Computed values

[LAK on r2SCAN geometries] am-InGaZnO4, O atom (bonded to 1 In, 1 Ga and 2 Zn; 2.74 Å from the defect) at an O vacancy holding one H (charge +1; as H on metal; the missing O was bonded to 2 Ga and 2 Zn; nearest metals Zn at 1.7 Å, Ga at 1.7 Å, Ga at 2.3 Å, Zn at 2.6 Å and Zn at 3.6 Å) (remark: such values missed their lab check; a learned potential made the glass; the sign means little, as η is near 1): nuclear quadrupole coupling constant C_Q of ¹⁷O = 2.20 MHz